First-principles data

supported cluster of 6 platinum atoms on bare β-Si<sub>3</sub>N<sub>4</sub>(0001), lowest-energy structure found, unreacted with the surface
functional: rev-vdW-DF2
remark: the same calculation in r2SCAN+rVV10 missed its lab check; the program warned about an electronic state; the surface is metastable, as it has a lower form; the flat form isn't level
cohesive energy per atom of the adsorbed cluster, including its bonding to the surface, vs. free atoms (positive = bound): 5.53 eV

amorphous In-Ga-Zn oxide (In:Ga:Zn = 1:1:2), Zn atom (neighbours O at 1.96, 1.98, 2.03 and 2.43 Å; H at 1.68 Å; nearest metal Ga at 2.72 Å; 1.68 Å from the defect) at interstitial H (charge -1; as H on metal; nearest metals Zn at 1.7 Å, Ga at 1.7 Å, Zn at 2.9 Å, Zn at 3.0 Å and In at 3.3 Å)
functional: LAK on r2SCAN geometries
remark: such values missed their lab check; a learned potential made the glass; usually not the lowest form at this charge; includes a lasting rearrangement of the glass
zinc-67 quadrupolar coupling C_Q: 24.7 MHz
quadrupole asymmetry parameter η: 0.27

Kr + Ag system (two neutral atoms in free space), lowest-lying state found, measured from the free-atom dissociation limit
functional: scalar-relativistic MP2
remark: not checked against measurements
energy relative to the separated atoms at R = 1.1 Å: 123.0 eV
energy relative to the separated atoms at R = 1.2 Å: 79.32 eV
energy relative to the separated atoms at R = 1.3 Å: 52.00 eV
energy relative to the separated atoms at R = 1.4 Å: 34.39 eV
energy relative to the separated atoms at R = 1.5 Å: 22.82 eV
energy relative to the separated atoms at R = 1.6 Å: 15.14 eV

Y-O bond breaking by F⁻(aq) in Y<sub>2</sub>O<sub>3</sub> modeled as an Y(OH)F(H<sub>2</sub>O)-OY(OH)<sub>2</sub>(H<sub>2</sub>O) cluster, with 3 more explicit water molecules and 1 mol dm⁻³ etchant, entering group attaches to the metal first, not the most favourable route found
functional: LC-ωPBE-D3(BJ)/SMD//B3LYP-D4
remark: this method missed its lab check; the metal has fewer neighbors than in many solids, so may react far more easily than its film; the metal may hold too few waters; ωB97M-V's barriers on metals are below measured ones; forms with a further bridge, which can be much lower, were left out
Gibbs free energy barrier at 25 °C (largest rise from the reactants or any preceding minimum): 47.4 kJ/mol

Ti at the Σ19 (116)[1-10] symmetric tilt grain boundary in bcc Mo, substituting for Mo, 1.63 solute atoms per nm²
functional: r2SCAN
minimum Ti-Mo distance: 2.61 Å
net atomic charge of the Ti solute from Bader analysis: 1.26 e
increase in normal expansion over the pure, solute-free grain boundary: -0.01 Å

an interstitial O2 molecule in amorphous In2O3, at a site beside a void where it rests at charge 0 as a triplet O2 molecule, with O bonded to no metal, and O bonded to no metal
functional: HSE06
remark: a learned potential made the glass; not checked against measurements, and a related check on crystals missed; one site in one model
effective correlation energy U: 0.44 eV

the gas-phase reaction GaH2(OEt) → GaH2(OH) + C2H4
functional: ωB97M-V//PBE0-D3(BJ)
remark: not checked against measurements
one-step enthalpy of the transition state relative to the reactants at 298 K: 261.2 kJ/mol
ΔG‡ (298 K, 1 bar), one step: 261 kJ/mol
ΔG‡ (500 K, 1 bar), one step: 261 kJ/mol
ΔG‡ (700 K, 1 bar), one step: 260 kJ/mol

tungstenite (WS<sub>2</sub>) in P6<sub>3</sub>/mmc, B<sub>i</sub>
functional: r2SCAN+rVV10
Bader charge on B for defect charge state q = +1: 0.61 e
Bader charge on B for defect charge state q = 0: 0.36 e
Bader charge on B for defect charge state q = -1: 0.32 e

vacant O site near the boundary between non-crystalline La<sub>2</sub>O<sub>3</sub> and non-crystalline SiO<sub>2</sub>, 1.8 Å into the amorphous La2O3 from interface 1, total charge +2, reaction: H in the O vacancy + H on a nearby anion → the vacancy + H2
functional: HSE06
remark: one path at one site in one model; an end point may not be fully relaxed; may include a change elsewhere in the stack; not checked against measurements
activation barrier in the forward direction: 0.66 eV
backward barrier: 0.10 eV
energy of reaction (final minus initial state): 0.56 eV

atomic I adsorbate/NiSi(111) (mixed Ni/Si termination)
functional: r2SCAN+rVV10//rev-vdW-DF2
remark: the same calculation in rev-vdW-DF2 missed its lab check
binding energy to the surface (negative if bound): -2.91 eV
E<sub>f</sub> (vs. HI(g), H<sub>2</sub>(g)): -1.82 eV

Ru(EtCp)2 adsorbed on bare RuAl(110), molecular adsorption, coverage 1.00 nm⁻²
functional: rev-vdW-DF2
remark: the same calculation in r2SCAN+rVV10 missed its lab check; partly dissociated, with a bond stretched by over 18%; at best metastable, as a reacted form is lower in r2SCAN+rVV10
ΔE<sub>ads</sub> (negative means binding): -1.62 eV

the reaction CH3CH(CH3)OH* → CH3CH(CH2)OH* + H* on Cu(111)
functional: harmonic transition-state theory on RPBE//rev-vdW-DF2
log10 of the site-normalized backward rate constant in s⁻¹ at unit coverages, 300 °C: 7.2
log10 γ at 300 °C, γ = reaction probability per gas-surface collision: -20.2

gas-phase dissociative ionization e⁻ + ZrCl3(OSiMe3) → ZrCl2(OSiMe3)⁺ (rearranged) + Cl + 2 e⁻
functional: ωB97M-V//ωB97X-D3(BJ)
remark: not checked against measurements
minimum energy thermochemically required for the reaction at 0 K: 11.69 eV

gaseous Ni(CH2CHCH2)Cl
functional: PW6B95-D3(BJ)//ωB97X-D3(BJ)
S–T gap (E<sub>triplet</sub> − E<sub>singlet</sub>): 28.2 kJ/mol

amorphous 4:2:3 indium-gallium-zinc oxide, Ga atom (bonded to 4 O; 3.29 Å from the defect) at an O vacancy holding one H (charge +1; as H on metal; the missing O was bonded to 3 In and 1 Zn; nearest metals In at 2.1 Å, In at 2.3 Å, Zn at 2.3 Å, In at 2.4 Å and Zn at 3.2 Å)
functional: r2SCAN
remark: not checked against measurements; a learned potential made the glass; without the cell's charged background, about 0.2 eV higher per unit of positive charge; with the core hole its sign may differ
ΔE<sub>B</sub>(Ga 1s, initial state) with respect to the pristine-film Ga average: 0.06 eV
defect-induced initial-state shift in the Ga 1s binding energy of the same atom: 0.06 eV

cyclo[C(CHCH<sub>2</sub>)CHCHCHCH]* + * → cyclo[C(CHCH)CHCHCHCH]* + H* over Ir(111)
functional: RPBE//rev-vdW-DF2
barrier height from the adsorbed reactant to the transition state: 0.77 eV

Σ5 (001) twist grain boundary in fcc Au
functional: r2SCAN + Landauer transport
remark: this method missed its lab check
RA product: 0.260 fΩ m²
electron reflection coefficient R (mean): 18.4 %
Landauer conductance per unit cross-sectional area: 0.7076 ×10¹⁵ S/m²

4H-SiC (space group P6₃mc) in which Al replaces 6.25% of the C atoms (3.0×10²¹ cm⁻³), periodic supercell, dopant charge state q = 0, h site next to 4 Si, undoped r2SCAN cell parameters, site point group 3m, SOC not included
functional: r2SCAN
remark: not checked against measurements; another form is close in energy, and other methods may prefer it
theoretical mean energy of the third-lowest majority-spin impurity band in the gap (above the valence band edge): 2.13 eV
theoretical bottom of the third-lowest majority-spin impurity band in the gap (above the valence band edge): 1.22 eV
theoretical top of the third-lowest majority-spin impurity band in the gap (above the valence band edge): 2.83 eV
filling of the third-lowest majority-spin impurity band in the gap: 60 %
share on Al of the third-lowest majority-spin impurity band in the gap: 24 %
share on Al's neighbors of the third-lowest majority-spin impurity band in the gap: 38 %

Σ9 (7 7 10)/(-1 -1 14)[1-10] asymmetric tilt grain boundary in bcc Ta
functional: RPBE
remark: not checked against measurements; the work of separation may be too high; may not be converged; may depend on the cell's size
work of separation into two free surfaces: 3.85 J m-2

CH<sub>2</sub>C(CH<sub>2</sub>)CH<sub>2</sub>O* decomposition to tmm* and O* over Ru(10-11), tmm: trimethylenemethane
functional: optB88-vdW//rev-vdW-DF2
remark: the same calculation in rev-vdW-DF2 missed its lab check
barrier height from the adsorbed reactant to the transition state: 0.58 eV

InGaZnO<sub>4</sub> (amorphous, low density, 5.53 g/cm³), In atom (bonded to 5 O; 2.84 Å from the defect) at an O vacancy holding two H (charge +2; as one H on metal and a hydroxyl; the missing O was bonded to 3 In and 1 Ga; nearest metals Ga at 1.9 Å, In at 2.3 Å, In at 2.4 Å, In at 2.6 Å and In at 3.5 Å)
functional: HSE06 on r2SCAN geometries
remark: such values missed their lab check, which had only other elements; a learned potential made the glass; includes a lasting rearrangement of the glass
QCC C_Q for In-115: 115 MHz

antipolar orthorhombic (Pbca) ZrO2 with Ca on 3.12% of the cation sites and Ta on 6.25% of the cation sites, stress-free, one quasi-random Zr29Ta2CaO64 cell
functional: LDA
remark: not checked against measurements
energy referenced to the polar Pca21 structure: -13.8 meV per formula unit

clean Cu(111) compared with amorphous SiO<sub>2</sub> with an OH density of 4.1 nm⁻², initial uptake of (cyclopentadienyl)tris(dimethylamido)hafnium after the inhibitor 1-octanethiol (100 Pa; a layer with a one-molecule gap in each cell wherever it stays), precursor supplied at 10 Pa
functional: transition-state theory on r2SCAN+rVV10 (no better than guessing on published processes)
remark: this method missed its lab check on sticking probabilities; first steps on ideal surfaces, not a film's selectivity; one patch of a glass that a learned potential made; the slab has a lower form; this approach missed its lab check on selectivity; uptake on Cu(111) is rough
log10 of the ratio of the uptake rate on Cu(111) to that on SiO<sub>2</sub> at 150 °C: -69.9
log10 of the ratio of the uptake rate on Cu(111) to that on SiO<sub>2</sub> at 250 °C: -57.8

monoclinic ZrO2 in P21/c, interstitial H, charge 0, spin 1/2, about C1 symmetry, nucleus: O with 4 Zr at 2.15 to 2.24 Å, 2.2 Å from the atom with the most spin
functional: HSE06
remark: this charge is never the stable one
oxygen-17 hyperfine interaction tensor eigenvalue closest to zero: 2.70 MHz
principal component of A(¹⁷O) with the second-largest magnitude: 3.18 MHz
largest-magnitude principal value of the ¹⁷O hyperfine tensor: -5.16 MHz
core-polarisation term of the isotropic ¹⁷O HFCC: 0.88 MHz

polar orthorhombic (Pca2_1) HfO<sub>2</sub>, Y on 6.25% of cation sites, Ti on 3.12% of cation sites, compensating O vacancies on 1.56% of O sites, zero stress, one Hf<sub>29</sub>Y<sub>2</sub>TiO<sub>63</sub> SQS supercell, best unconstrained minimum-energy path found for switching 32 f.u.
functional: LDA
remark: not checked against measurements
ΔE<sub>sw</sub> (switching barrier): 27.5 meV per formula unit

amorphous 1:3:2 indium-gallium-zinc oxide, 21 O atoms (those within 4 Å of the defect) at an O vacancy holding one H (charge -1; as H on metal; the missing O was bonded to 1 Ga and 3 Zn; nearest metals Ga at 1.6 Å, Zn at 1.6 Å, Ga at 2.0 Å, Ga at 3.2 Å and Ga at 3.3 Å)
functional: r2SCAN
remark: not checked against measurements; a learned potential made the glass; it may ionize in a larger cell; metals trap two of the electrons, and in HSE06 such forms are almost never as stable as charge +1; without the cell's charged background, about 0.2 eV higher per unit of positive charge
initial-state contribution to the mean oxygen 1s binding-energy shift from the same atoms in the absence of the defect: -0.10 eV

gas-phase dissociative ionization e⁻ + Si(O)HMe → Si(O)Me⁺ + H + 2 e⁻
functional: PBE0-D3(BJ)//ωB97X-D3(BJ)
remark: not checked against measurements
minimum energy thermochemically required for the reaction at 0 K: 11.66 eV

Si<sub>4</sub>O<sub>5</sub>N<sub>2</sub> (amorphous), one N2 molecule
functional: transition-state theory on rev-vdW-DF2 on r2SCAN+rVV10 geometries
remark: not checked against measurements; a learned potential made the glass; uncertain by an order of magnitude or more; a real film may be far more permeable
log10 permeability in mol/(m s Pa) at 25 °C (dilute-gas limit, median of 5 cells): -45.7
log10 permeability in mol/(m s Pa) at 200 °C (dilute-gas limit, median of 5 cells): -34.4
log10 permeability in mol/(m s Pa) at 400 °C (dilute-gas limit, median of 5 cells): -28.6
log10 permeability in mol/(m s Pa) at 900 °C (dilute-gas limit, median of 5 cells): -22.7

adsorbate-free Rh(111), intact adsorbed aniline, adsorption density 1.01 nm⁻²
functional: r2SCAN on r2SCAN+rVV10 geometries
electron work function (EWF) with adsorbate: 3.65 eV

4H-SiC, nearest-neighbor Sc<sub>Si</sub>–C<sub>Si</sub> pair, 4H polytype, charge 0, Cs symmetry, local vibrational mode: the highest of 4, mainly a stretch of C-C
functional: HSE06 at r2SCAN's lattice
harmonic vibrational frequency: 1294 cm^-1

dissociative attachment process e + NCO → O⁻ + CN in the gas phase, parent molecule: the neutral radical of the isocyanato ligand
functional: PBE0-D3(BJ)//ωB97X-D3(BJ)
remark: not checked against measurements
minimum energy thermochemically required for the reaction at 0 K: 4.82 eV

H<sub>2</sub>PO<sub>4</sub>⁻-mediated Si–N bond breaking in the Si(NH<sub>2</sub>)<sub>2</sub>F-NHSiH<sub>3</sub> cluster model of silicon nitride in water, plus 3 explicit H2O, etchant conc. 1 M, proceeding associatively
functional: ωB97M-V/SMD//B3LYP-D4
remark: this method missed its lab check; probably overstates the barrier, as another protonated group would leave first; rough, as its top isn't a saddle; ωB97M-V's Si-N barriers are far below those from measured etch rates
Gibbs free energy barrier at 25 °C (largest rise from the reactants or any preceding minimum): 49.3 kJ/mol
log10 k (Eyring, per bond, k in s⁻¹, 25 °C, 1 M etchant): 4.2